formula  symmetry  theory  result
In₂GaNAs₂  P3m1, #156  GGA-PBE  formation energy -0.04 eV/atom
Bi2TiAlO6  P4/mmm  revPBE  volume 12.0 Å³/atom